Simulation summary

Sr2NF (R-3m, #166) / DFT-r2SCAN / ε(0) 20.4
KCu3Te2 (C2/m, #12) / DFT-r2SCAN / ε(0) 14.0
BaRuTeO6 (P312) / r2SCAN and HSE06 / ε(0) 10.5
SnGe7Te8 (R3m) / r2SCAN and r2SCAN+rVV10 / ε(0) 82.6
C12H10MnN2O6 (C2/c, #15) / r2SCAN+rVV10 and HSE06 / ε(0) 4.4
orthorhombic La2Ti2O7 (Cmc2_1, #36) / DFT-r2SCAN / ε(0) 58.8 [lab value: La2Ti2O7 (P21): static permittivity = 50 (ceramic)]
MgV4O9 (P4/n, #85) / r2SCAN+U and HSE06 / ε(0) 10.0
CsLuS2 (R-3m, #166) / r2SCAN and r2SCAN+rVV10 / ε(0) 11.4
Y6FeSi2S14 (P3) / r2SCAN and HSE06 / ε(0) 16.0
LiN3 (C2/m) / DFT-r2SCAN / ε(0) 9.2
La2Cu2O5 (C2/m, #12) / r2SCAN and HSE06 / ε(0) 16.1
Mg6HfO8 (Fm-3m, #225) / DFT-r2SCAN / ε(0) 11.6
Co3AsO8 (C2/m) / r2SCAN+U and HSE06 / ε(0) 11.4
MnSO3 (R-3, #148) / r2SCAN+U and HSE06 / ε(0) 8.5
CuAu2PS4 (P1, #1) / DFT-r2SCAN / ε(0) 10.1
CsTi3O(PO4)(P2O7)2 (Cm) / DFT-r2SCAN / ε(0) 11.7